DFT results

r2SCAN+rVV10 gives TlHg2InCl4 [P1] an average partial charge on thallium by Bader partitioning of 0.72 e, an average partial charge on mercury by Bader partitioning of 0.05 e, an average partial charge on indium by Bader partitioning of 1.66 e and an average partial charge on chlorine by Bader partitioning of -0.62 e.

r2SCAN+U predicts that Li3CoMnO6 [C2] has a magnetic moment per atom of 0.1 μB/atom.

DFT (r2SCAN) gives NaMo3S3 [P6_3/m] a principal EFG component V_zz at the Na site of -0.11 ×10²¹ V/m², a quadrupole asymmetry parameter for sodium of 0.00, an abs(C_Q) for Na of 0.284 MHz, a maximum sodium nuclear quadrupole resonance (NQR) frequency of 0.142 MHz, a principal EFG component V_zz at the Mo site of 7.07 ×10²¹ V/m² and a quadrupole asymmetry parameter for molybdenum of 0.74.

r2SCAN+rVV10 predicts that C3HI2NS [P21/c] has a hole effective mass at 5° from the a* axis of 1.7 m0, an effective mass of holes in the b direction of 2.1 m0 and a hole eff. mass (5° from c) of 3.0 m0.

DFT (r2SCAN) gives NaGdPdO3 [C2/m] a computed E_g (direct) of 1.24 eV.

DFT (r2SCAN) gives YInGa2S6 [C2/c] a hole effective mass m_h* at 16° from [100] of 0.72 m0, a hole mass 16° off the ab-plane normal of 3.6 m0 and an effective mass of holes in the b direction of 6.2 m0.

r2SCAN+rVV10 predicts that C32H32CuN2O10 [P-1] has an effective electron mass at 12° to the a direction of 0.90 m0 and an electron effective mass m* along a direction tilted 15° from the reciprocal axis b* of 5.9 m0.

DFT (r2SCAN) gives Ir5InGa4 [P4/mmm] a bulk modulus B_0 of 230 GPa.